First-principles data

Al<sub>2</sub>FeB<sub>6</sub> (No. 166)
functional: PBE
electronic density of states near the Fermi level (within about 0.4 eV): 0.201 states/eV per atom
spin polarisation near the Fermi level: 34.36 %
shear modulus (VRH average): 119.5 GPa
polycrystalline Young's modulus (Hill): 300.2 GPa
elastic stiffness c11: 522.0 GPa
elastic stiffness c12: 145.4 GPa

CuIn<sub>3</sub>Y<sub>4</sub> (No. 229)
functional: r2SCAN
electronic density of states near the Fermi level (within about 0.4 eV): 0.630 states/eV per atom
shear modulus (VRH average): 32.05 GPa
polycrystalline Young's modulus (Hill): 82.69 GPa
excess enthalpy over a mechanical mixture of Pm-3m YCu and Pm-3m YIn: 28.52 meV/atom
Poisson's ratio ν<sub>H</sub> in the Hill approximation: 0.290
aggregate compressional wave velocity V<sub>P</sub>: 4.167 km s⁻¹

NiCo<sub>2</sub>Si<sub>6</sub> (No. 139), neutral Si-on-Co antisite, 45-atom host supercell
functional: r2SCAN
electronic density of states near the Fermi level (within about 0.4 eV): 0.181 states/eV per atom

L10 PdAg
functional: LDA
electronic density of states near the Fermi level (within about 0.4 eV): 0.521 states/eV per atom
shear modulus (VRH average): 51.80 GPa
polycrystalline Young's modulus (Hill): 141.6 GPa
largest normal-mode wavenumber at the simulation cell's Brillouin-zone center: 222.5 cm^-1
ΔH<sub>mix</sub> from the Fm-3m end members Ag and Pd: -24.35 meV/atom
Poisson's ratio ν<sub>H</sub> in the Hill approximation: 0.367

DyNiSb (F-43m)
functional: r2SCAN
remark: doubtful
electronic density of states near the Fermi level (within about 0.4 eV): 1.407 states/eV per atom
spin polarisation near the Fermi level: -89.60 %

MoW<sub>2</sub>TaSe<sub>8</sub> (No. 25), neutral W vacancy (site 2 of 2), 24-atom host supercell
functional: PBE+D3(BJ)
electronic density of states near the Fermi level (within about 0.4 eV): 0.611 states/eV per atom

Ta<sub>2</sub>HfC<sub>3</sub> (No. 164), neutral Ta-on-Hf antisite, 24-atom host supercell
functional: PBE
electronic density of states near the Fermi level (within about 0.4 eV): 0.304 states/eV per atom

NbTa<sub>5</sub>N<sub>6</sub> (No. 6), neutral N vacancy (site 1 of 6), 24-atom host supercell
functional: r2SCAN
electronic density of states near the Fermi level (within about 0.4 eV): 0.216 states/eV per atom

TiVCN (No. 160), O substitutional on N, O doping level: 25%
functional: PBE
electronic density of states near the Fermi level (within about 0.4 eV): 0.363 states/eV per atom

LiNiO2 (I41/amd)
functional: r2SCAN
electronic density of states near the Fermi level (within about 0.4 eV): 0.277 states/eV per atom

AlMg<sub>2</sub>B<sub>6</sub> (No. 191)
functional: PBE
electronic density of states near the Fermi level (within about 0.4 eV): 0.155 states/eV per atom

TaW2Si6 (C2/m), Sc substituting for Ta, 1 in 5
functional: PBEsol
electronic density of states near the Fermi level (within about 0.4 eV): 0.219 states/eV per atom

Sn (No. 194), Sb substitutional (site 1 of 2), Sb doping level: 3.12%
functional: PBEsol
electronic density of states near the Fermi level (within about 0.4 eV): 0.157 states/eV per atom

Al<sub>2</sub>Ga<sub>2</sub>N<sub>3</sub>As (No. 6), C substitutional on N (site 2 of 3), C doping level: 16.7%
functional: PBEsol
electronic density of states near the Fermi level (within about 0.4 eV): 0.035 states/eV per atom

Ni<sub>3</sub>CoSi<sub>4</sub> (No. 6), Cu substitutional on Ni (site 1 of 3), 1 out of 12
functional: PBEsol
electronic density of states near the Fermi level (within about 0.4 eV): 0.287 states/eV per atom

Ni<sub>3</sub>S<sub>4</sub> (No. 227), neutral S self-interstitial, 28-atom host supercell
functional: LDA
electronic density of states near the Fermi level (within about 0.4 eV): 0.590 states/eV per atom

RuReB<sub>4</sub> (No. 187), neutral Ru vacancy, 24-atom host supercell
functional: PBEsol
electronic density of states near the Fermi level (within about 0.4 eV): 0.265 states/eV per atom

AlGa (No. 12)
functional: PBE
electronic density of states near the Fermi level (within about 0.4 eV): 0.396 states/eV per atom

NbWO<sub>4</sub> (No. 187)
functional: optB86b-vdW
remark: doubtful
electronic density of states near the Fermi level (within about 0.4 eV): 0.328 states/eV per atom

V6Ni16Si7 (Fm-3m), Sb substituting for Si (site 2 of 2), 1 in 7
functional: optB86b-vdW
electronic density of states near the Fermi level (within about 0.4 eV): 0.956 states/eV per atom
spin polarisation near the Fermi level: 15.61 %
net spin magnetic moment per cell: 8.362 Bohr magnetons
largest local spin magnetic moment μ<sub>spin</sub>: 1.043 Bohr magnetons

MoTaCN (No. 156), O substitutional on N (next to 6 Mo), O doping level: 25%
functional: PW91
electronic density of states near the Fermi level (within about 0.4 eV): 0.402 states/eV per atom

Mo<sub>3</sub>NbS<sub>7</sub>Se (No. 156), neutral Nb-on-Mo antisite (site 2 of 3), 36-atom host supercell
functional: rev-vdW-DF2
remark: doubtful
electronic density of states near the Fermi level (within about 0.4 eV): 0.280 states/eV per atom

Ge<sub>5</sub>C (No. 119), neutral Ge vacancy (site 1 of 3), 30-atom host supercell
functional: PW91
electronic density of states near the Fermi level (within about 0.4 eV): 0.143 states/eV per atom

InAgLi<sub>2</sub> (No. 216), Cu substitutional on Ag, 1 out of 8
functional: r2SCAN
electronic density of states near the Fermi level (within about 0.4 eV): 0.323 states/eV per atom